DFT results

r2SCAN+rVV10 gives Fm-3m TiC(100) on C2/m In2Si2O7(110) a shortest film–substrate distance of 2.04 angstrom and an interface dipole potential of -0.79 eV.
HSE06 gives TiSi(111)/Si(001) contact with In dopant atoms on interfacial Si sites (1.12×10¹⁴ per cm²) (remark: a nearly equal site gives another shift; an idealized interface; the same calculation in r2SCAN failed its lab check) a change in n-type Schottky barrier height (doped − undoped) of 0.18 eV.
r2SCAN+rVV10 predicts that the CoAl (110)–ZrSi (111) interface has an interface separation energy of 3.15 J m-2, a work of adhesion (limited to the metal's work of cohesion) of 3.15 J m-2, a contact angle of 80 degrees and an interface spacing of 1.51 angstrom.
r2SCAN+rVV10 with HSE06 band edges gives the Al (111)–MgF2 (101) interface an electron Schottky barrier of 2.53 eV.
dielectric-dependent PBE0 predicts that the amorphous Sc2Si2O7/GaAs interface (remark: a learned potential made the glass; this method failed its lab check) has a theoretical forbidden gap width of the dielectric of 7.460 eV.
a dielectric-dependent hybrid + SOC gives a CaZrO3/BaTiO3 heterostructure grown on CaZrO3(001) a valence band offset ΔEv (positive if lower in BaTiO3) of -0.822 eV, a theoretical band gap of CaZrO3 of 6.155 eV and a theoretical band gap of BaTiO3 of 3.166 eV.
r2SCAN+rVV10 predicts that Ba2ZnO3 (001) with a MnPt (001) overlayer (remark: this method failed a lab check: work of separation) has a work of separation per unit area of 1.19 J m-2.
r2SCAN with HSE06 band edges predicts that ZrGe2 on Ge(110) has an electron Schottky barrier of 0.59 eV and a hole Schottky barrier of 0.06 eV.
r2SCAN gives the amorphous Zr0.6Sm0.4O1.8/4H-SiC interface (remark: a learned potential made the glass) a density ρ of the insulating film of 6.095 g/cm³ and an ε_inf (insulator) of 4.276.
r2SCAN+rVV10 with dielectric-dependent hybrid r2SCAN band edges gives CdSnP2 (100) deposited on CdSnAs2 (100), coincidence cell 2 (remark: not checked against measurements) a valence band offset ΔEv (positive if lower in CdSnAs2) of -0.41 eV and a conduction band offset ΔEc (positive if lower in CdSnAs2) of 0.69 eV.
r2SCAN+rVV10 gives Rh2P (100) with a CoSi (100) overlayer a work of separation per unit area of 4.29 J m-2, a shortest film–substrate distance of 2.25 angstrom and a contact potential difference V_CPD of -0.03 eV.
r2SCAN+rVV10 gives TaP (103) with a W2C (111) overlayer a work of separation per unit area of 3.58 J m-2, a shortest film–substrate distance of 2.33 angstrom and a contact potential difference V_CPD of -0.56 eV.
r2SCAN+rVV10 with HSE06 band edges predicts that monolayer ZrSe3 stacked on monolayer In2Se3-tet has a conduction band offset ΔEc (positive if lower in In2Se3-tet) of -0.565 eV.
r2SCAN+rVV10 gives InSb (100) with a ZrAl3 (001) overlayer a shortest film–substrate distance of 2.83 angstrom and an interface dipole potential of -0.92 eV.
r2SCAN+rVV10 gives SrF2 (111) with a CuAl (001) overlayer a shortest film–substrate distance of 1.83 angstrom and an interface dipole potential of 1.93 eV.
r2SCAN+rVV10 with HSE06 band edges predicts that P-3m1 PtSe2(0001) on F-43m SiGe(110) (remark: this method failed a lab check: a barrier's change between two metals on one substrate) has an electron Schottky barrier of 0.62 eV and a hole Schottky barrier of 0.39 eV.